Computed values

| Formula | Space group | Case | Functional | Remark | Result |
|---|---|---|---|---|---|
| elementary step SiHI* + * → SiH* + I* on Mo₅Si₃(110) with Si termination | - | - | optB88-vdW//rev-vdW-DF2 | the same calculation in rev-vdW-DF2 missed its lab check | reaction barrier measured from the adsorbed reactant 0.29 eV |
| unmodified MgO (100) surface | - | ordered monolayer of the amine C6H7N (R-NH2 → RNH2*, R = phenyl), 3.79 molecules per nm², 2 per cell | rev-vdW-DF2 | this kind of calculation missed its lab check; such tilts were far too large | average chain tilt angle with respect to the surface normal 40.5 deg |
| SiMe4 adsorbed on hydroxylated bixbyite In2O3(111), with 3.4 bridging OH per nm² | - | coverage 0.56 per nm², intact | RPBE-D3//r2SCAN+rVV10 | not checked against measurements | ΔE_ads (negative means binding) -0.56 eV |
| cubic diamond (C) | - | Se substitutional (Se_C), charge +1, spin 1/2, about Cs symmetry, nucleus: Se with 4 C at 1.79 to 1.84 Å, part of the defect and with the most spin | PBEsol on HSE06 geometries | the isotropic part lacks core polarization; in a test radical the isotropic part was over 25% off the all-electron value | isotropic ⁷⁷Se hyperfine coupling constant 1572 MHz; axial part b of the ⁷⁷Se hyperfine interaction (A∥ = a_iso + 2b) 119 MHz |
| m-HfO₂ | - | vacancy-H pair (V_Hf–Hᵢ), net spin 1 μB at charge -2 and 0 μB at charge -3 | HSE06 + one-dimensional multiphonon theory | one charge is never the lowest (negative U); the carrier changes its orbital on the way; one vibration describes it poorly; the host also self-traps holes; from an extrapolated curve; near or past the s-wave limit, so it only shows fast capture; depends on where the coupling is taken; such values missed their lab check badly, and real capture can be far faster | σ_p (direct multiphonon, 300 K, q = -3) 6.8e-13 cm²; σ_p (direct multiphonon, 150 K, q = -3) 1.2e-12 cm²; σ_p (direct multiphonon, 450 K, q = -3) 4.9e-13 cm²; C_p (300 K, direct multiphonon capture, defect charge q = -3 before capture) 4.5e-06 cm³/s; activation energy of the hole capture cross section near 300 K for charge state -3 -0.02 eV |
| cubic BN | F4̄3m, #216 | B-site Pb (Pb_B) | hybrid DFT (HSE06) | not converged with the cell's size; this method missed its lab check on levels | ZPL position for hole capture by a center of charge 0 4.91 eV; lattice relaxation energy for hole capture by the 0 charge state 0.60 eV; mean phonon energy ħω for hole capture at q = 0 133 meV; lower limit of the Huang-Rhys parameter for hole capture at q = 0 4.5; classical barrier ΔE_b for non-radiative hole capture in the 0 charge state 7.74 eV; PL peak position for radiative hole capture by the 0 charge state 4.31 eV |
| the reaction MoF5* + H* → MoF4* + HF* on Si-terminated tetragonal MoSi2(112) precovered with 7.3 H per nm² | - | 1.24 nm² cell | harmonic transition-state theory on optB88-vdW//rev-vdW-DF2 | the same calculation in rev-vdW-DF2 missed its lab check on clean surfaces' barriers; the surface itself rearranges; the layer rearranges into a higher form than its reference, and a lower one may exist; the path may rise further; only an estimate, as no saddle converged; may be too fast, as any rise to the separated fragments isn't counted; further bonds break past the saddle | log10 of the forward rate constant in s⁻¹ at 200 °C, per site at unit coverages -6.0; log10 of the forward rate constant in s⁻¹ at 300 °C, per site at unit coverages -2.6; log10 of the forward rate constant in s⁻¹ at 400 °C, per site at unit coverages -0.2 |
| Si(110):H (1 H per top Si) | - | etch step (*Si)(*SiH)2SiF + F(g) → (*SiH)2SiF2 + *Si• (F• breaking the Si-Si back bond), 1.25 nm² cell | HSE06-D3(BJ)//r2SCAN+rVV10 with a ωB97M-V cluster correction | not checked against measurements | reaction energy from separated reactants to product -3.60 eV |
| an extra Sn atom in amorphous Ru70Ta30 | - | relaxed from the largest voids, mean over sites | DFT (r2SCAN) | not checked against measurements; a learned potential made the glass | solution energy with bulk tin as the reference state 0.33 eV; solution energy at the transition state of the lowest-barrier hop (bulk Sn reference) 2.10 eV |
| pristine (101̄0) facet of β-phase Si₃N₄ | - | surface Si atom (bonded to 3 N, and to S of the adsorbate; 0.3 Å above the adsorbate-free surface's top heavy atom) beside intact adsorbed EtSH, coverage 0.76 per nm² | r2SCAN ΔSCF on r2SCAN+rVV10 geometries | its lab check passed, but had no case like this | BE(Si 2p3/2) relative to E_vac of the surface prior to adsorption (single-line experimental calibration) 108.02 eV; silicon 2p3/2 core-electron binding energy shift (ΔCEBE) from the same level in the substrate 0.63 eV; initial-state Si 2p3/2 chemical shift referenced to the substrate signal 0.64 eV; final-state contribution to the Si 2p3/2 core-level shift relative to the substrate peak -0.01 eV |
| hexagonal CMo | P6̄m2, #187 | Mn diffusion via vacancies, on Mo's site, paired with a vacancy of Mo | optB86b-vdW on r2SCAN geometries | the same calculation in r2SCAN missed its lab check | Q at fixed vacancy concentration 3.08 eV |
| elementary step HCOOH* → HCO* + OH* over Mo(110) in the presence of 4.5 preadsorbed N(CH₃)₂ species per nm² | - | 1.12 nm² cell | harmonic transition-state theory on r2SCAN+rVV10//rev-vdW-DF2 | the same calculation in rev-vdW-DF2 missed its lab check on clean surfaces' barriers; the layer rearranges into a higher form than its reference, and a lower one may exist; any barrier to entering the layer is left out | decadic logarithm of the reactive sticking coefficient at 300 °C in the absence of blocking by the layer 0.0 |